Computed values

Within RPA+ on HSE06's orbitals, Hf diffusing interstitially in diamond-cubic carbon (q = +1, unpaired electrons: 1) (remark: In r2SCAN a form with the displaced host atom further from the guest, or the host further rearranged, lies up to 1.2 eV below the lowest compact form; The program warned of lost_moment) is found to have a 3D migration barrier of 2.55 eV.

Within r²SCAN with HSE06 band edges, Sn_Ca in CaSn(BO3)2 [R-3] (growth conditions giving the lowest defect formation energy) (remark: further charges may be stable) is found to have a formation energy E_f of the defect with charge +2 for a Fermi level at the top of the valence band of -5.12 eV, a formation energy E_f of the defect with charge +1 for a Fermi level at the top of the valence band of -2.04 eV and a formation energy E_f of the defect with charge 0 for a Fermi level at the top of the valence band of 0.81 eV.

The (010) surface of RuB2 [Pmmn] (ending in half a plane of Ru over B) was studied in DFT-r2SCAN, where its vacuum work function equals 3.9 eV.

Within DFT-r2SCAN, the Zr2Al3 (111) surface [Fdd2] (terminated by Al over Al and Zr) is found to have a vacuum work function of 4.3 eV.

Within DFT-r2SCAN, the CaCrTeO6 (0001) surface [P-31c] (terminated by a half layer of Ca over 3 O) is found to have a specific surface energy of 0.9 J m⁻².

H_i in Ge2SiO6 [C2/c] was studied in r²SCAN with HSE06 band edges, where its (+1/-1) thermodynamic transition level above the valence band edge equals 4.41 eV and its (+1/-1) thermodynamic transition level below the conduction band edge equals 1.49 eV.

V_Ga in Ga2SiS [I-42d] (growth conditions giving the lowest defect formation energy) was studied in r²SCAN with HSE06 band edges (remark: further charges may be stable), where its formation energy E_f of the defect with charge +1 for a Fermi level at the top of the valence band equals 1.71 eV, its formation energy E_f of the defect with charge -1 for a Fermi level at the top of the valence band equals 2.60 eV, its formation energy E_f of the defect with charge -2 for a Fermi level at the top of the valence band equals 4.38 eV and its formation energy E_f of the defect with charge -3 for a Fermi level at the top of the valence band equals 6.31 eV.

O_N in ordered Ga0.75Al0.25N [Cm] (2a site at x = 0.44, y = 0, z = 0.77, growth conditions giving the lowest defect formation energy) was studied in r²SCAN with HSE06 band edges (remark: further charges may be stable), where its defect formation energy E^f for a mid-gap Fermi level equals 0.41 eV.